First-principles data

## HfCr6Ga6 [Immm]
DFT-PBE results
E_form: -0.10 eV/atom

## BaSrPb2O6 [P4/mmm]
DFT-PBEsol results
E_form: -1.72 eV/atom

## In2PAs [Cm]
PET-OMat-S+D3(BJ) (machine-learned potential) results
E_form: -0.17 eV/atom

## VSiCSn [P3m1]
MS2 results
remark: doubtful: it includes the strain energy of another functional's geometry
E_form: 0.71 eV/atom

## Li4Fe3CoSe8 [R-3m]
DFT-PBEsol results
E_form: -0.56 eV/atom

## rhombohedral La2MnCoO6
DFT-PBE results
E_form: -2.48 eV/atom

## InGaAl2N4 [Pmm2]
DFT (r2SCAN) results
E_form: -0.95 eV/atom

## SmRuSi [P4/nmm]
DFT-PBE results
E_form: -0.70 eV/atom